{"compound": "FeSb₂", "space_group": "Pnnm, orthorhombic", "method": "TPSS", "remark": "doubtful", "average DOS within approximately ±0.2 eV of the Fermi level [states/eV per atom]": 0.318}